Simulation summary

At the r²SCAN+rVV10 level, the reaction [C4H7O2]* + Ru(EtCp)2 → EtCp* + [C4H7O2]Ru(EtCp)* (Ru(EtCp)2 = bis(ethylcyclopentadienyl)ruthenium) at a full inhibitor layer of butanoic acid (bound by nPrCOOH → C4H7O2* + ½ H2; 6.1 per nm²), less one molecule per cell, on bare copper(111) (1.48 nm² supercell) (remark: not checked against measurements; a surface atom is drawn up, over an unknown barrier; from a constrained structure, not a true saddle) shows an apparent activation energy relative to the separated reactants of 5.43 eV and a barrier height measured from the adsorbed state of 6.06 eV. At the transition-state theory on rev-vdW-DF2//r²SCAN+rVV10 level, the reaction O-H* + acetone → O-(acetone·H)* on a-HfO2 (6.7 OH/nm²) (lateral cell area 1.19 nm², under 10 Pa of gas) (remark: this method missed its lab check on sticking probabilities; a lower path may exist; one patch of a glass that a learned potential made; with estimated vibrations) shows a log10(k/s⁻¹) from the adsorbed state at 250 °C of 3.8. According to ωB97M-V//r²SCAN+rVV10, the reaction Mo(CO)6 → Mo(CO)5* + CO on α-cristobalite SiO2(101) with 4.9 single silanols per nm² (1.63 nm² cell) (remark: not checked against measurements) has a reaction energy from the separated reactants to the adsorbed products of 0.11 eV, a reaction energy to the fully separated products, referenced to the separated reactants of 0.31 eV and an energy of desorption of the volatile product of 0.20 eV. At the transition-state theory on rev-vdW-DF2//r²SCAN+rVV10 level, the reaction Ru(tmm)(CO)3 → Ru(tmm)(CO)2* + CO* (Ru(tmm)(CO)3 = tricarbonyl(trimethylenemethane)ruthenium) at a full inhibitor layer of aniline (bound by aniline → C6H6N* + H*; 2.7 per nm²), less one molecule per cell, on bare NiSi(010), in the setting Pnma, whose b is the shortest axis (1.13 nm² cell, gas at 10 Pa) (remark: not checked against measurements; from a constrained structure, not a true saddle; the product can fall back, so it assumes a further step that takes 1 s; the slab has a lower form; the top may be a constrained point on the way into the layer; with estimated vibrations) shows a log10 of the site-normalized net reaction rate in s⁻¹ at 150 °C, with competing channels neglected of -4.5. According to rev-vdW-DF2//r²SCAN+rVV10, tetrakis(dimethylamido)hafnium adsorbed on a full inhibitor layer of 1-hexene (bound by BuCHCH2 → C6H11* + ½ H2; 4.4 per nm²), less one molecule per cell, on bare Ru(0001) (1.57 nm² cell) (remark: not checked against measurements) has a molecular adsorption energy (negative if bound) of -0.86 eV. According to transition-state theory on r²SCAN+rVV10, the reaction O-H* + Ru(chd)(CO)3 → O-Ru(CO)3(chd·H)* (Ru(chd)(CO)3 = tricarbonyl(1,3-cyclohexadiene)ruthenium) on amorphous WO3 with 4.1 OH per nm² (a model of tungsten's native oxide) (1.46 nm² cell, gas at 10 Pa) (remark: this method missed its lab check on sticking probabilities; a higher saddle may lie on the way; one patch of a glass that a learned potential made; the product can fall back, so it assumes a further step that takes 1 s) has a log10 of the site-normalized net reaction rate in s⁻¹ at 150 °C, with competing channels neglected of -6.2, a log10 of the site-normalized net reaction rate in s⁻¹ at 250 °C, with competing channels neglected of -7.8, a log10 of the site-normalized net reaction rate in s⁻¹ at 350 °C, with competing channels neglected of -9.0 and a log10 of the site-normalized net reaction rate in s⁻¹ at 450 °C, with competing channels neglected of -9.8. At the optB88-vdW//r²SCAN+rVV10 level, MoCl5 adsorbed on a full inhibitor layer of 1,3-diisopropylimidazol-2-ylidene (bound by IiPr → C9H15N2* + ½ H2; 2.0 per nm²) on bare molybdenum(110) (1.54 nm² supercell) (remark: not checked against measurements; the adsorbed precursor is ionized, so this holds only at about one per cell; the reference layer relaxed to a lower form) shows a molecular adsorption energy (negative if bound) of -2.43 eV. At the transition-state theory on HSE06-D3(BJ)//r²SCAN+rVV10 level, the reaction [C6H5N]H* + MoO2(acac)2 → [C6H5N]MoO2(acac)* + Hacac (MoO2(acac)2 = bis(acetylacetonato)dioxomolybdenum) at a full inhibitor layer of aniline (bound by aniline + OH* → C6H6N* + H2O; 4.5 per nm²) on a-Al2O3 (7.2 OH/nm²) (lateral cell area 1.11 nm², under 10 Pa of gas) (remark: not checked against measurements; crowded by its periodic images; from a constrained structure, not a true saddle; one patch of a glass that a learned potential made; the final products' energy is unknown; the slab has a lower form; with estimated vibrations) shows a log10 of the site-normalized net reaction rate in s⁻¹ at 150 °C, with competing channels neglected of -51.1, a log10 of the site-normalized net reaction rate in s⁻¹ at 250 °C, with competing channels neglected of -42.2 and a log10 of the site-normalized net reaction rate in s⁻¹ at 350 °C, with competing channels neglected of -36.1. According to r²SCAN+rVV10, the reaction O-H* + MoO2Br2 → O-MoO2Br* + HBr on wurtzite CoO(0001) with 5.7 bridging OH per nm² (a model of cobalt's native oxide) (1.40 nm² cell) (remark: other bonds change too) has a length of the new Mo-O bond in the product of 1.74 Å. According to r²SCAN+rVV10, the reaction Si-H* + HfCp(NMe2)3 → Si-Hf(C5H5)(NMe2)2* + HNMe2 (HfCp(NMe2)3 = (cyclopentadienyl)tris(dimethylamido)hafnium) on β-Si3N4(0001) with Si-H and NH surface densities of 6.0 and 6.0 nm⁻² (1.50 nm² supercell) (remark: this method missed its lab check on barriers; a lower path may exist) has a barrier height measured from the adsorbed state of 1.97 eV and an apparent activation energy relative to the separated reactants of 1.19 eV. At the HSE06-D3(BJ)//r²SCAN+rVV10 level, the reaction O-[C5H5N]* + MoO2Cl2 → O-MoOCl2(O[C5H5N])* at a full inhibitor layer of pyridine (bound by pyridine → C5H4N* + H*; 2.0 per nm²), less one molecule per cell, on amorphous MoO3 with 4.1 OH per nm² (a model of molybdenum's native oxide) (1.46 nm² cell) (remark: not checked against measurements; a lower path may exist; a structure isn't fully relaxed; from a constrained structure, not a true saddle; its electronic state is in doubt; one patch of a glass that a learned potential made) shows an apparent activation energy relative to the separated reactants of 1.75 eV and a barrier height measured from the adsorbed state of 2.87 eV. According to r²SCAN+rVV10, the reaction WF6 → WF5* + F* at a full inhibitor layer of acetylacetone (enol) (bound by Hacac → C5H7O2* + ½ H2; 2.7 per nm²) on bare tungsten(110) (1.48 nm² supercell) (remark: the inhibitors move aside, over an unknown barrier) has a d_short(W-F) of the reacting pairs at the TS of 2.29 Å, a reacting W-F distance at the transition state (longer of two) of 2.72 Å and a reacting W–W distance in the transition state of 2.61 Å. According to transition-state theory on rev-vdW-DF2//r²SCAN+rVV10, the reaction [C4H9S]* + ZrCp(NMe2)3 → NMe2* + [C4H9S]Zr(C5H5)(NMe2)2 (ZrCp(NMe2)3 = (cyclopentadienyl)tris(dimethylamido)zirconium) at a full inhibitor layer of butanethiol (bound by BuSH → C4H9S* + ½ H2; 5.6 per nm²) on bare TiN(100) surface (lateral cell area 1.78 nm², under 10 Pa of gas) (remark: not checked against measurements; a structure isn't fully relaxed; from a constrained structure, not a true saddle; the final products' energy is unknown; the reference layer relaxed to a lower form; with estimated vibrations) has a log10 of the site-normalized net reaction rate in s⁻¹ at 150 °C, with competing channels neglected of -95.4, a log10 of the site-normalized net reaction rate in s⁻¹ at 250 °C, with competing channels neglected of -78.6 and a log10 of the site-normalized net reaction rate in s⁻¹ at 350 °C, with competing channels neglected of -67.1. At the transition-state theory on r²SCAN+rVV10 (no better than guessing on published processes) level, the initial uptake of Si2H6 with no inhibitor on Ge(100)-(2×1), with one H on each dimer atom versus amorphous SiO2 with 4.1 OH per nm² (precursor at 10 Pa) (remark: this method missed its lab check on sticking probabilities; first steps on ideal surfaces, not a film's selectivity; one patch of a glass that a learned potential made; the slab has a lower form; this approach missed its lab check on selectivity) shows a log10 relative uptake rate (H-terminated Ge vs. SiO2, 400 °C) of -1.9, a log10 relative uptake rate (H-terminated Ge vs. SiO2, 500 °C) of -1.3 and a log10 relative uptake rate (H-terminated Ge vs. SiO2, 600 °C) of -0.9. At the transition-state theory on rev-vdW-DF2//r²SCAN+rVV10 level, MoOCl4 adsorbed on H/Si0.5Ge0.5(100)-(2×1) (two H per dimer, one on each atom) (1.22 nm² supercell) (remark: not checked against measurements; an electron probably moves on adsorption; one random arrangement of the alloy) shows an Arrhenius activation energy for molecular desorption (250 °C) of 0.74 eV, a log10 of the molecular desorption rate constant in s⁻¹ at 150 °C of 7.8, a log10 of the molecular desorption rate constant in s⁻¹ at 250 °C of 9.5, a log10 of the molecular desorption rate constant in s⁻¹ at 350 °C of 10.6 and a log10 of the molecular desorption rate constant in s⁻¹ at 450 °C of 11.4. According to rev-vdW-DF2//r²SCAN+rVV10, the reaction Ge-H* + MoF6 → Ge-MoF5* + HF on H-capped germanium (100)-(2×1) surface, one H on each atom of the dimers (1.28 nm² supercell) (remark: not checked against measurements; the path was followed in a higher electronic state) has a reaction energy from the separated reactants to the adsorbed products of -0.29 eV and an energy of desorption of the volatile product of 0.40 eV. At the transition-state theory on optB88-vdW//r²SCAN+rVV10 level, HfCl4 adsorbed on a full inhibitor layer of acetic acid (bound by AcOH → C2H3O2* + ½ H2; 5.2 per nm²) on bare cubic TaN(100), distorted (1.54 nm² cell, gas at 10 Pa) (remark: not checked against measurements; its electronic state is in doubt; the ideal slab's distortion is peculiar to this cell; with estimated vibrations) shows a log10 of the equilibrium site occupancy (fraction of sites) by the intact molecule at 250 °C, neglecting reactions of -9.2. According to ωB97M-V//r²SCAN+rVV10, the reaction Si-H* + Hf(OtBu)4 → Si-OtBu* + HfH(OtBu)3 (Hf(OtBu)4 = tetrakis(tert-butoxo)hafnium) on 4H-SiC(0001), with one H on each top Si atom (1.56 nm² cell) (remark: not checked against measurements; on the hexagonally stacked one of this polytype's two terraces) has a reaction energy from the separated reactants to the adsorbed products of -0.30 eV, a reaction energy to the fully separated products, referenced to the separated reactants of 0.52 eV and an energy of desorption of the volatile product of 0.82 eV. According to optB88-vdW//r²SCAN+rVV10, H2 adsorbed on AlN(0001), with NH2 on three in four of the top Al atoms and NH3 on the rest, carrying the product of N-H* + Ru(acac)3 → N-Ru(acac)2* + Hacac (1.00 nm² supercell) (remark: not checked against measurements; the polar slab has an unscreened field; the precursor's own reaction is doubtful) has a molecular adsorption energy (negative if bound) of -0.13 eV.